Within transition-state theory on HSE06-D3(BJ)//r2SCAN+rVV10, the etch step (*O)3SiF + HF(g) + iPrOH(g) → (*O)2SiF2 + *OH + CH3(CH(CH3)(OH))(g) (HF breaking the Si-O back bond, with iPrOH as the proton's relay) on amorphous SiO2 with 4.1 OH per nm² (at the Si that starts bonded to F at 1.58, O at 1.60, O at 1.61 and O at 1.63 Å, whose 1.61 Å bond breaks, 1.45 nm² cell) (remark: r2SCAN+rVV10 missed its lab check on barriers; one patch of a glass that a learned potential made; one site of one small amorphous model; the reference surface relaxed to a lower form; the surface is metastable, as it has a lower form) is found to have a log10 k (k in s⁻¹, reaction from the adsorbed state, 25 °C) of -4.3, a log10 k (k in s⁻¹, reaction from the adsorbed state, 250 °C) of 2.7 and a log10 k (k in s⁻¹, reaction from the adsorbed state, 600 °C) of 6.4. The reaction O-H* + HfCl4 → O-HfCl3* + HCl (first ligand exchange) on hydroxylated β-Ga2O3(010), with 5.8 terminal OH and 5.8 bridging OH per nm² (1.37 nm² cell) was studied in transition-state theory on HSE06-D3(BJ)//r2SCAN+rVV10 (remark: r2SCAN+rVV10 missed its lab check on barriers; a higher saddle may lie on the way; the products lie above the transition state), where its log10 of the surface reaction rate constant in s⁻¹, starting from the adsorbed state, at 100 °C equals -8.1, its log10 of the surface reaction rate constant in s⁻¹, starting from the adsorbed state, at 200 °C equals -3.5, its log10 of the surface reaction rate constant in s⁻¹, starting from the adsorbed state, at 300 °C equals -0.6 and its log10 of the surface reaction rate constant in s⁻¹, starting from the adsorbed state, at 400 °C equals 1.5. Within transition-state theory on rev-vdW-DF2//r2SCAN+rVV10, the reaction N-H* + SiMe3(NMe2) → N-SiMe3* + HNMe2 (first ligand exchange) on GaN(10$\bar{1}$0) with NH$_2$ on every surface Ga and H on every surface N, one per atom (0.99 nm² cell) (remark: r2SCAN+rVV10 missed its lab check on barriers) is found to have a log10 of the surface reaction rate constant in s⁻¹, starting from the adsorbed state, at 100 °C of -9.5, a log10 of the surface reaction rate constant in s⁻¹, starting from the adsorbed state, at 200 °C of -4.8, a log10 of the surface reaction rate constant in s⁻¹, starting from the adsorbed state, at 300 °C of -1.7 and a log10 of the surface reaction rate constant in s⁻¹, starting from the adsorbed state, at 400 °C of 0.4. Within transition-state theory on r2SCAN+rVV10, the reaction SiH2* → Si* + H2(g) (elimination from an adsorbed fragment; the group's H leaves with one of its own H atoms) bridging neighbouring atoms of two dimers in one row (Si and Si) on otherwise H-covered Si(001)-2×1 (2.36 nm² cell) (remark: not checked against measurements) is found to have a log₁₀ of the first-order rate constant for barrier crossing at 400 °C, in s⁻¹ of -0.5, a log₁₀ of the first-order rate constant for barrier crossing at 600 °C, in s⁻¹ of 2.7, a log₁₀ of the first-order rate constant for barrier crossing at 800 °C, in s⁻¹ of 4.8 and a log₁₀ of the first-order rate constant for barrier crossing at 1000 °C, in s⁻¹ of 6.2.